First-principles data

PBE predicts that Li2NiCuO4 (I-4m2, no. 119) has a DOS near EF (about ±0.2 eV) of 0.320 states/eV per atom.

revPBE gives TiNbSi4 (F222, no. 22) ((100) biaxial strain, ε = +1%) a DOS near EF (about ±0.2 eV) of 0.271 states/eV per atom.

LAK predicts that V2NbN3 (P-6, no. 174) has a DOS near EF (about ±0.2 eV) of 0.258 states/eV per atom.

PW91 predicts that AuInSe2 (P3m1) has a DOS near EF (about ±0.2 eV) of 0.194 states/eV per atom.

PBEsol gives SnTe (Fm-3m, no. 225) (lattice fixed to that of GeTe) (remark: doubtful) a DOS near EF (about ±0.2 eV) of 0.122 states/eV per atom.

SCAN predicts that Ru2RhNiAl4 (R-3m, no. 166) (uniaxial strain ε = -3% along [0001]) has a DOS near EF (about ±0.2 eV) of 0.174 states/eV per atom.

rev-vdW-DF2 gives InAlB2N4 (P3m1, no. 156) (lattice fixed to that of GaAlB2N4) a DOS near EF (about ±0.2 eV) of 0.059 states/eV per atom.

r2SCAN predicts that HfAl (P4/mmm, no. 123) has a DOS near EF (about ±0.2 eV) of 0.648 states/eV per atom, an average band velocity magnitude at EF of 5.649 10⁵ m/s, a modulus of rigidity (Hill average) of 70.72 GPa, an isotropic Young's modulus in the Voigt–Reuss–Hill (VRH) scheme of 177.2 GPa, a single-crystal elastic constant C11 of 201.2 GPa and a single-crystal elastic constant C12 of 79.36 GPa.

PBEsol predicts that ScAu2 (Fd-3m, no. 227) has a DOS near EF (about ±0.2 eV) of 1.385 states/eV per atom.

PBEsol gives CoNiAl3 (R3m, no. 160) a DOS near EF (about ±0.2 eV) of 0.921 states/eV per atom, a spin polarization near EF of -47.45 % and a maximum site-projected spin moment of 1.116 Bohr magnetons.

PBE gives SrBaOsO4 (I4mm, no. 107) a DOS near EF (about ±0.2 eV) of 0.421 states/eV per atom.

PBEsol gives SnGe (Fmmm, no. 69) ([100]–[010] shear strain: +3.6%) a DOS near EF (about ±0.2 eV) of 0.389 states/eV per atom and an average band velocity magnitude at EF of 8.911 10⁵ m/s.